Compound & Symmetry & System & Theory & Remark & Calculated band gap in the photodiode [eV] \\
\hline
Sb2TeSe2 & R-3m & wavelength: 780, thickness: 2500, diameter: 30, bias: 5, gap: HSE06, bands: semilocal, permittivity: 80 & HSE06, with r2SCAN's spin-orbit correction & with an input set by hand & 0.50 \\
B1 BaO & - & - & HSE06, with r2SCAN's spin-orbit correction & - & 3.29 \\
tetragonal YOF & - & - & HSE06, with r2SCAN's spin-orbit correction & - & 6.64 \\
CaAl2Ge2O8 & P-3 & - & HSE06, with r2SCAN's spin-orbit correction & - & 5.67 \\
SrLa4ON4 & I4 & wavelength: 193, thickness: 1000, diameter: 30, bias: 2, gap: HSE06, bands: semilocal & HSE06, with r2SCAN's spin-orbit correction & - & 1.41 \\
monoclinic Li2ZrO3 & C2/c & - & HSE06, with r2SCAN's spin-orbit correction & - & 5.52 \\
Ga4Se3S & P6_3mc & - & HSE06, with r2SCAN's spin-orbit correction & - & 1.96 \\
CsSbSe2 & P21/c & - & HSE06, with r2SCAN's spin-orbit correction & - & 1.90 \\
monoclinic SrBiO3 & - & wavelength: 580, thickness: 500, diameter: 5, bias: 0, gap: HSE06, bands: semilocal, electron mobility: 30, hole mobility: 30 & HSE06, with r2SCAN's spin-orbit correction & with an input set by hand & 1.10 \\
Ca3Ga3N5 & P-1 & - & HSE06, with r2SCAN's spin-orbit correction & - & 2.92 \\
Ba2Mg(BO3)2 & R-3m & - & HSE06, with r2SCAN's spin-orbit correction & - & 6.55 \\
YMoN3 & C2/c & - & HSE06, with r2SCAN's spin-orbit correction & - & 3.01 \\
InSiTe3 & R-3 & wavelength: 980, thickness: 1500, diameter: 20, bias: 2, gap: HSE06, bands: hse06 & HSE06, with r2SCAN's spin-orbit correction & - & 1.15 \\
ScIn3S6 & I4_1/amd & wavelength: 580, thickness: 500, diameter: 5, bias: 0, gap: HSE06, bands: semilocal & HSE06, with r2SCAN's spin-orbit correction & - & 1.77 \\
NaInS2 & R-3m & wavelength: 250, thickness: 2000, diameter: 50, bias: 3, gap: HSE06, bands: semilocal & HSE06, with r2SCAN's spin-orbit correction & - & 2.81 \\
PbUO4 & Pbcm & - & HSE06, with r2SCAN's spin-orbit correction & - & 2.83 \\